First-principles data

## Co2MnGe(111)/Dy(0001) junction
r²SCAN+rVV10 results
work of interfacial separation: 4.15 J/m2
shortest interatomic distance across the interface: 2.43 Å
work function difference (Co2MnGe minus Dy): 0.915 eV